- cubic TaBiBa₂O₆: PBEsol lattice constant a 8.589 Å, mass per unit volume 7.973 g/cm3, average nearest-neighbor distance 2.229 Å, min. Bi–1NN distance 2.308 Å, longest Bi–neighbour distance in the first coordination sphere 2.308 Å